DFT results

Within DFT (r2SCAN), O-site Se (SeO) in trigonal lithium metaniobate is found to have a selenium Bader net charge at a total defect charge of +4 of 1.01 e, a selenium Bader net charge at a total defect charge of +2 of 0.00 e and a selenium Bader net charge at a total defect charge of 0 of -0.91 e.